{"compound": "NiSi2", "system": "non-close-packed step running along [11-2] on the (111) surface, fluorite structure, unreconstructed, Si-Ni-Si trilayer-terminated terraces, single-layer step, vicinal (375) surface, terrace width 9.5 Å, most stable edge termination in PBEsol at mid-range chemical potentials, lowest-coordinated atom 5-fold Si, 1 excess Si per period relative to bulk and terraces, averaged over the 8-fold coordinated Si atoms (cutoff 2.80 Å)", "method": "PBEsol", "outward displacement from the bulk site (normal to the vicinal surface) [Å]": 0.14, "mean change in its bond lengths from the bulk [%]": 0.6}
{"compound": "hydroxylated (-111) surface of monoclinic ZrO2 with 4.5 bridging OH groups per nm²", "system": "surface Zr atom (bonded to 7 O, and to F of the adsorbate; 1.5 Å below the adsorbate-free surface's top heavy atom) beside intact adsorbed HF, adsorbed at an areal density of 0.75/nm²", "method": "r2SCAN ΔSCF on r2SCAN+rVV10 geometries", "remark": "its lab check passed, but had no case like this; its calibration, in a metal, may not carry over; at best metastable, as a reacted form is lower; less sure for a transition metal in a compound", "core-level Zr 3d5/2 binding energy (from the vacuum level of the adsorbate-free surface, calibrated to one measured line) [eV]": 186.48}
{"compound": "tetragonal Ta", "space_group": "P42/mnm", "system": "S(i) migration, highest saddle point for 3D diffusion, S coordinated by 7 Ta, host Ta displaced from lattice sites", "method": "r2SCAN", "remark": "rough, from a coarse k-mesh", "relaxation volume [Å³]": 17.3}
{"compound": "tetragonal TiAl", "space_group": "P4/mmm", "system": "random distribution of interstitial carbon, 5.9 defects per 100 lattice sites, static lattice, directionally averaged", "method": "LDA + Kubo-Greenwood on PBEsol geometries", "remark": "not checked against measurements", "residual resistivity [μΩ cm]": 43.6, "residual resistivity per defect concentration [μΩ cm per % of sites]": 7.4}
{"compound": "(1-102) surface of α-Al2O3 with 1.6 HBr per nm² adsorbed on the clean surface", "system": "removal of one surface atom as H2O(g), simulation cell with a 1.22 nm² cross-section parallel to the surface", "method": "r2SCAN+rVV10", "remark": "not checked against measurements; an upper bound", "removal energy (at the easiest site found, with any ligands taken from the surface) [eV]": 3.00}
{"compound": "AlN", "system": "defect pair of Ca incorporated on the Al sublattice and a H interstitial defect (Ca(Al)–H(i)), charge +1, spin 1/2, about C1 symmetry, nucleus: Al with 4 N at 1.85 to 1.94 Å, 1.94 Å from the atom with the most spin", "method": "r2SCAN on HSE06 geometries", "remark": "the isotropic part lacks core polarization", "isotropic ²⁷Al hyperfine coupling a [MHz]": -21.8, "axial ²⁷Al hyperfine coupling b (A∥ = a + 2b) [MHz]": 0.82}
{"compound": "monoclinic Ga2O3", "system": "Sr incorporated on the Ga sublattice (Sr(Ga)), charge +1, spin 1, on the Ga site with 6 O at a mean 2.00 Å, about Cs symmetry, nucleus: Ga with 6 O at 1.93 to 2.07 Å, 2.07 Å from the atom with the most spin, mean of 2 alike", "method": "r2SCAN on HSE06 geometries", "remark": "a lower, rearranged state exists; the isotropic part lacks core polarization; in a test radical the isotropic part was over 25% off the all-electron value", "isotropic ⁶⁹Ga hyperfine coupling a [MHz]": -18.0, "axial ⁶⁹Ga hyperfine coupling b (A∥ = a + 2b) [MHz]": 0.21}
{"compound": "In on an Al site at the Σ5 (310)[001] symmetric tilt grain boundary of θ-phase CuAl2", "system": "area per solute atom of 0.91 nm²", "method": "RPBE", "remark": "not checked against measurements", "Rice-Wang change in the work of separation per solute atom (negative if embrittling) (solute left where the cleavage finds it) [eV]": -0.39}
{"compound": "Ta-O scission by HOAc (aqueous, Ta2O5 modeled as the cluster TaO(OH)2-OTaO(OH)2)", "system": "pathway with the entering group first bound to the metal, at 1 M etchant with 3 more explicit waters", "method": "LC-ωPBE-D3(BJ)/SMD//B3LYP-D4", "remark": "this method missed its lab check; includes the metal's uptake of water; the metal may hold too few waters; forms with a further bridge, which can be much lower, were left out", "Gibbs energy of the reactant complex relative to the separated reactants (25 °C) [kJ/mol]": -76.2, "Gibbs energy of the third intermediate relative to the separated reactants (with the bond whole and a new group other than water on the metal, 25 °C) [kJ/mol]": -57.7}
{"compound": "(La, N) co-substituted perovskite SrZrO3 (1 La on Sr sites and 1 N on O sites per 8 formula units)", "system": "cell relaxed to zero stress, most favorable configuration found, in space group Pm, pseudocubic coordinate system with a ≤ b ≤ c", "method": "LDA", "remark": "the same calculation in r2SCAN+rVV10 missed its lab check; the cell is polar, so this may be a frozen ferroelectric's response", "soft-mode frequency along a [cm-1]": 151, "soft-mode frequency along b [cm-1]": 157, "soft-mode frequency along c [cm-1]": 110, "soft-mode share of the ionic permittivity along a": 0.13, "soft-mode share of the ionic permittivity along b": 0.15, "soft-mode share of the ionic permittivity along c": 0.21}
{"compound": "GaAs", "system": "defect pair of N incorporated on the As sublattice and Sn incorporated on the Ga sublattice (N(As)–Sn(Ga)), charge 0, C3v symmetry, local vibrational mode: the highest of 2, 2-fold degenerate", "method": "HSE06 at r2SCAN's lattice", "harmonic wavenumber (64-site cell, one k-point) [cm-1]": 471}
{"compound": "H-terminated Ge(110) (one H per surface Ge atom)", "system": "etch step (*Ge)(*GeH)2GeBr + H2O(g) → (*Ge)(*GeH)GeBr(OH) + *GeH2 (H2O breaking the Ge-Ge chain bond), computational cell spanning 1.36 nm² in the surface plane", "method": "rev-vdW-DF2//r2SCAN+rVV10", "remark": "not checked against measurements", "adsorption energy before reaction (negative if bound) [eV]": -0.22, "reaction energy (from the separated reactants to the product) [eV]": 1.30}
{"compound": "clean NiAl(110)", "system": "Pt atom (in a molecule with no bond to the surface; bonded to 8 C) of intact adsorbed Pt(MeCp)Me3, adsorbed at an areal density of 1.08/nm²", "method": "RPBE ΔSCF on r2SCAN+rVV10 geometries", "remark": "its lab check passed, but had no case like this; its calibration, in a metal, may not carry over; a charge-transfer final state, so the main line may lie higher; less sure for a transition metal in a compound", "core-level Pt 4f7/2 binding energy (from the Fermi level, calibrated to one measured line) [eV]": 73.32}
{"compound": "amorphous In-Ga-Zn oxide (In:Ga:Zn = 1:2:1)", "system": "O atom (neighbours Ga at 1.81 Å (which has 4 O), Zn at 1.87 Å (3 O), In at 2.08 Å (5 O); 2.71 Å from the defect) at an O vacancy (charge 0; the missing O was bonded to 1 In, 1 Ga and 1 Zn; nearest metals Ga at 1.7 Å, In at 1.8 Å, Zn at 1.9 Å, Ga at 3.7 Å and In at 4.0 Å), 1 eV broadening, energy scale calibrated to ZnO's measured peak", "method": "r2SCAN with a full core hole", "remark": "not checked against measurements; a learned potential made the glass", "peak cross-section of the O K-edge absorption (1st of 4 peaks) [Mb]": 0.89, "peak cross-section of the O K-edge absorption (2nd of 4 peaks) [Mb]": 0.80, "peak cross-section of the O K-edge absorption (3rd of 4 peaks) [Mb]": 0.80, "peak cross-section of the O K-edge absorption (4th of 4 peaks) [Mb]": 0.43}
{"compound": "hexagonal NbSi2", "space_group": "P6222", "system": "Ag(i) migration", "method": "RPBE on r2SCAN geometries", "remark": "not checked against measurements", "migration barrier (in all three dimensions) [eV]": 0.62, "solution energy at the highest saddle (against bulk Ag) [eV]": 5.51}
{"compound": "hexagonal Ti2AlC", "space_group": "P63/mmc", "system": "P(i) migration, direction of maximum diffusivity, which lies in the (001) plane", "method": "r2SCAN + harmonic transition-state theory", "remark": "not checked against measurements; most of the impurity would be trapped at vacancies, so a measured diffusivity would be lower", "log10 of the diffusivity in m²/s (100 °C)": -12.0, "log10 of the diffusivity in m²/s (400 °C)": -9.4, "log10 of the diffusivity in m²/s (800 °C)": -8.2, "activation energy of diffusion (Arrhenius slope at 400 °C) [eV]": 0.43, "log10 of the diffusion prefactor D0 in m²/s (400 °C)": -6.2}